Calculated properties

formula  space group  case  method  remark  result
CoWAs$_2$  P6$_3$/mmc, hexagonal  lattice fixed to that of CoWP$_2$  LDA  -  near-Fermi-level density of states (DOS, window half-width ≈ 0.2 eV) 0.417 states/eV per atom
Mg$_2$LaRh  Cmcm, orthorhombic  -  PBEsol  -  near-Fermi-level density of states (DOS, window half-width ≈ 0.2 eV) 0.641 states/eV per atom
Ti$_3$SiB  Cmcm, orthorhombic  pressure: 6 GPa  BEEF-vdW  -  near-Fermi-level density of states (DOS, window half-width ≈ 0.2 eV) 0.713 states/eV per atom
Pb$_4$Rh$_2$Au$_2$CN  I4/mmm, tetragonal  -  WC  doubtful  near-Fermi-level density of states (DOS, window half-width ≈ 0.2 eV) 0.432 states/eV per atom
BiTiO3  P63/mmc  -  PBEsol+SOC  -  near-Fermi-level density of states (DOS, window half-width ≈ 0.2 eV) 0.629 states/eV per atom
W$_2$FeB$_2$  P4/mbm, tetragonal  uniaxial [001] strain of +1%  LDA  -  near-Fermi-level density of states (DOS, window half-width ≈ 0.2 eV) 0.589 states/eV per atom; spin polarization near the Fermi level -49.00 %; largest atomic spin magnetic moment 1.251 μ_B; strain energy E$_s$ 1.181 meV atom⁻¹; σ (uniaxial, tension positive) 2.789 GPa
A15 V$_3$Au  -  uniaxial [001] strain of -1%  HSE06  -  near-Fermi-level density of states (DOS, window half-width ≈ 0.2 eV) 0.590 states/eV per atom
Ti$_2$AlC MAX phase  P6$_3$/mmc, hexagonal  under biaxial strain of +4.5% in the (10$\bar{1}$0) plane, other dimensions fixed  vdW-DF-C09  -  near-Fermi-level density of states (DOS, window half-width ≈ 0.2 eV) 0.360 states/eV per atom
MnPd2Ga  Fm-3m  -  r2SCAN  -  near-Fermi-level density of states (DOS, window half-width ≈ 0.2 eV) 0.426 states/eV per atom; average Fermi velocity 7.739 10⁵ m/s; spin polarization near the Fermi level -17.51 %; largest atomic spin magnetic moment 4.004 μ_B
Nb$_5$W$_4$Co  P4/mmm, tetragonal  -  GAM  not the ground state; doubtful  near-Fermi-level density of states (DOS, window half-width ≈ 0.2 eV) 0.823 states/eV per atom
tungsten diarsenide  C2/m, monoclinic  -1.2% biaxial strain parallel to (100)  r2SCAN  -  near-Fermi-level density of states (DOS, window half-width ≈ 0.2 eV) 0.368 states/eV per atom; strain energy E$_s$ 4.708 meV atom⁻¹; mean in-plane normal stress in the tension-positive convention -3.684 GPa
ordered Cs$_{0.5}$Rb$_{0.5}$CdBi  P4mm, tetragonal  lattice fixed to that of CsRbMg$_2$Bi$_2$  mBEEF  -  near-Fermi-level density of states (DOS, window half-width ≈ 0.2 eV) 0.100 states/eV per atom